DFT results

r2SCAN on HSE06 geometries predicts that a manganese atom occupying a titanium lattice site in rutile titanium(IV) oxide (P4₂/mnm) (charge +1, spin 2, about C1 symmetry, nucleus: Ti with 6 O at 1.81 to 2.19 Å, 3.82 Å from the atom with the most spin, mean of 2 alike) (remark: hardly checked against measurements for such a metal; a lower, rearranged state exists; in a test radical the isotropic part was over 25% off the all-electron value) has a ⁴⁷Ti isotropic hyperfine coupling constant of 0.77 MHz and an A_dip(⁴⁷Ti) (A∥ = A_iso + 2A_dip) of 0.03 MHz.